{"compound": "SrCa3Cu4", "space_group": "P3m1", "system": "(11-20) surface, 6.2 Å film", "method": "HSE06 hybrid DFT", "remark": "doubtful: it includes the strain energy of another functional's geometry", "E_surf [J/m^2]": 0.69}
{"compound": "rhombohedral B2 Cr1 O6 Zn1", "space_group": "No. 148", "system": "neutral Cr monovacancy, 40-atom supercell", "method": "HSE06 hybrid DFT", "near-Fermi-level density of states (DOS, window half-width ≈ 0.4 eV) [states/eV per atom]": 0.068, "spin polarisation near the Fermi level [%]": 100, "net spin magnetic moment per cell [Bohr magnetons]": 2, "maximum site-projected spin moment [Bohr magnetons]": 1.816}
{"compound": "orthorhombic Co2 Fe3 Mn1", "space_group": "No. 65", "system": "(010) face, 17.9 Å thick film", "method": "DFT-LDA", "magnetic moment [μ_B/atom]": 2.05}
{"compound": "Cs6AgAu3I2", "space_group": "C2", "method": "DFT (PBEsol)", "enthalpy of formation [eV per atom]": -0.57}